HSE06 hybrid DFT predicts that Tl2ZnSiTe4 (I-42m) has a lattice constant a of 8.567 Å, a lattice constant c of 6.844 Å, a density of 6.695 g/cm³, a mean distance to the nearest neighbour of 2.774 Å and a shortest distance between two atoms of 2.531 Å. HSE06 hybrid DFT predicts that the (001) surface of GdRu2B2 (Fddd) (4.9 Å film) (remark: doubtful: it includes the strain energy of another functional's geometry) has a surface energy of 2.2 J/m2. DFT (PBEsol) gives a neutral Sn vacancy (site 2 of 3) in MgLa2Sn8 (P4/mmm) (33-atom cell, from the pure elements) (remark: doubtful) a formation energy of 1.2 eV. PBEsol+D3(BJ) predicts that the (100) surface of BaAg2GeS4 (I222) (10.0 Å film) (remark: doubtful: a label or description may not fit the structure that was computed) has a theoretical band gap of 1.1 eV. In the lab, bulk BaAg2GeS4 (tetragonal, I-42m) shows a band gap of 2.12 eV.